Sr2Al2C2O (R-3m)
functional: DD-r2SCANH with spin-orbit coupling
lowest direct band-to-band transition energy minus band gap in DD-r2SCANH: 0.78 eV